Calculations on HoCuPF (space group P4/nmm) (temperature: 300, doping: 20) with scattering in proportion to the density of states in r2SCAN with spin-orbit coupling yield a Seebeck coefficient α with DOS-proportional scattering at an n-type carrier density of 10²⁰ cm⁻³ and 300 K of -28 μV K⁻¹ and a Seebeck coefficient at 300 K and a hole concentration of 10²⁰ cm⁻³ (scattering rate proportional to the DOS) of 39 μV K⁻¹.
With scattering in proportion to the density of states in r2SCAN, we obtain for GeI4Sn (space group P21, #4) (temperature: 300, doping: 20) a Seebeck coefficient α with DOS-proportional scattering at an n-type carrier density of 10²⁰ cm⁻³ and 300 K of -194 μV K⁻¹ and a Seebeck coefficient at 300 K and a hole concentration of 10²⁰ cm⁻³ (scattering rate proportional to the DOS) of 117 μV K⁻¹.
With scattering in proportion to the density of states in r2SCAN with spin-orbit coupling, we obtain for zinc-blende HgSe (space group F-43m) (temperature: 300, doping: 20) a Seebeck coefficient α with DOS-proportional scattering at an n-type carrier density of 10²⁰ cm⁻³ and 300 K of -3 μV K⁻¹ and a Seebeck coefficient at 300 K and a hole concentration of 10²⁰ cm⁻³ (scattering rate proportional to the DOS) of 26 μV K⁻¹.
Calculations on TiCoBeAl intermetallic (space group F-43m, #216) (temperature: 300, doping: 20) with scattering in proportion to the density of states in r2SCAN yield a Seebeck coefficient α with DOS-proportional scattering at an n-type carrier density of 10²⁰ cm⁻³ and 300 K of -251 μV K⁻¹ and a Seebeck coefficient at 300 K and a hole concentration of 10²⁰ cm⁻³ (scattering rate proportional to the DOS) of 269 μV K⁻¹.
Calculations on tetragonal thallium indium selenide (space group I4/mcm, #140) (temperature: 300, doping: 20) with scattering in proportion to the density of states in r2SCAN yield a Seebeck coefficient α with DOS-proportional scattering at an n-type carrier density of 10²⁰ cm⁻³ and 300 K of -35 μV K⁻¹ and a Seebeck coefficient at 300 K and a hole concentration of 10²⁰ cm⁻³ (scattering rate proportional to the DOS) of 48 μV K⁻¹.
Calculations on β-BiKSe2 (temperature: 300, doping: 20) with scattering in proportion to the density of states in r2SCAN with spin-orbit coupling yield a Seebeck coefficient α with DOS-proportional scattering at an n-type carrier density of 10²⁰ cm⁻³ and 300 K of -17 μV K⁻¹ and a Seebeck coefficient at 300 K and a hole concentration of 10²⁰ cm⁻³ (scattering rate proportional to the DOS) of 354 μV K⁻¹.
Calculations on La4AsP3 (space group Pm-3m) (temperature: 300, doping: 20) with scattering in proportion to the density of states in r2SCAN with spin-orbit coupling yield a Seebeck coefficient α with DOS-proportional scattering at an n-type carrier density of 10²⁰ cm⁻³ and 300 K of -31 μV K⁻¹ and a Seebeck coefficient at 300 K and a hole concentration of 10²⁰ cm⁻³ (scattering rate proportional to the DOS) of 42 μV K⁻¹.